First-principles data

With PBEsol, we obtain for Pd on the Ge site (PdGe) in Y₅Ge₃ in P6₃/mcm (sublattice concentration 1/12) a substitution energy of 1.09 eV.

With HSE06, we obtain for Ge substituting for Al (site 2 of 2) in Sc12InAl3 in P4/mmm (1 in 6) a substitution energy of -0.40 eV.

With HSE06, we obtain for C on the B site (CB) in PdNi₂B in Cmcm (sublattice concentration 1/6) a substitution energy of 1.70 eV.

With PET-OMAD-S (machine-learned potential), we obtain for Re on the W site (ReW) (site 2 of 3) in W₇Mo₅ in Cmmm (sublattice concentration 1/14) a substitution energy of 0.07 eV.

With LDA, we obtain for Se on the Te site (Se_Te) in VSiTe in P4/nmm (sublattice concentration 1/8) (remark: doubtful: it includes the strain energy of another functional's geometry) a substitution energy of -0.47 eV.

With r2SCAN+SOC, we obtain for B substituting for C (next to 3 Hf and 3 Zr) in Hf2Zr3C2N3 in R3m (1 in 8) (remark: doubtful: it includes the strain energy of another functional's geometry) a substitution energy of 1.30 eV.

With PET-OMat-S (machine-learned potential), we obtain for vanadium on the Ta site (site 3 of 3) in Ta₅Mo₄ in P3̄m1 (sublattice concentration 1/20) a substitution energy of 0.22 eV.

Calculations on Ir on the S site (IrS) in indium monosulfide in Pnnm (sublattice concentration 1/16) with r²SCAN yield a substitution energy of 3.52 eV.